{"compound": "Si28B6P4O75 model of BPSG with three B and two P for every 14 Si", "system": "reaction B-O + CH3OH → B-OCH3 + H-O of one molecule with one B-O bond, at one 1.35 Å bond picked for a low product, with the attacked B bonded to 3 O, and the leaving O to 1 B and 1 Si at an angle of 155° to the bond, at the transition state", "method": "r²SCAN+rVV10", "remark": "the glass is a bond-switching model; a higher saddle may lie on the way", "QTAIM charge of the attacked B center [e]": 2.44, "AIM charge on the departing oxygen atom [e]": -1.53, "Bader effective charge of the O atom originating from the molecule [e]": -1.34, "Bader charge on the transferred H atom [e]": 0.66}
{"compound": "amorphous SiBCN with 8 at.% H (Si28B24N54C8H10 model)", "system": "reaction B-C + HBr → B-Br + H-C of one molecule with one B-C bond, at one 1.65 Å bond picked as typical, with the attacked B bonded to 2 N and 1 C, and the leaving C to 3 B and 1 Si at angles of 103°, 113° and 117° to the bond, before the molecule comes", "method": "r²SCAN+rVV10", "remark": "the glass is a bond-switching model", "QTAIM charge of the attacked B center [e]": 2.12, "AIM charge on the departing carbon atom [e]": -2.61}